- Ca5Rh in C2/m: DFT (r2SCAN) theoretical band gap 0.00 eV